## BiSb3Te6 [No. 8], two-dimensional structure, 2 layers
PET-MAD-S 1.6+D3(BJ) (machine-learned potential) results
cleavage energy: 0.35 J/m^2

## SnMg2Br6 [No. 12], two-dimensional structure, 2 layers
PBE+D3(BJ) results
cleavage energy: 0.20 J/m^2